Calculated properties

crystal  space group  method  result
Sc3Pd20Ge6  Fm-3m, cubic  r2SCAN  B0 159 GPa
ordered SnTe0.5S0.5  P21/m, monoclinic  HSE06  computed smallest direct band-gap energy Eg,dir 0.95 eV
RbBaSbO4  P212121, orthorhombic  r2SCAN  formation energy from the elements -2.11 eV atom⁻¹
KNaTiGeO5  P1, triclinic  HSE06  computed band-gap energy 5.44 eV